Simulation summary

## SrGeSeO6 [P-31c]
HSE results
calculated band gap: 4.87 eV

## AlHfAu2 [P6_3/mmc]
r²SCAN results
electrons per atom (filled shells, Au 5d): 9.5
band centre from the Fermi level (filled shells, Au 5d): -5.94 eV
electrons per atom (filled shells, Hf 5d): 3.1
band centre from the Fermi level (filled shells, Hf 5d): -3.00 eV
electrons per atom (filled shells, Al 3p): 2.7
band centre from the Fermi level (filled shells, Al 3p): -3.79 eV